Computed values

Q: What does DFT-PBEsol give for randomly placed Sb atoms on Ru sites in Ru (P63/mmc) (12.0 per 100 lattice sites)?
A: The closest Sb···Sb contact is 2.83 angstrom, the smallest separation between any antimony atom and its nearest ruthenium neighbour is 2.56 angstrom and the closest Ru···Ru contact is 2.50 angstrom.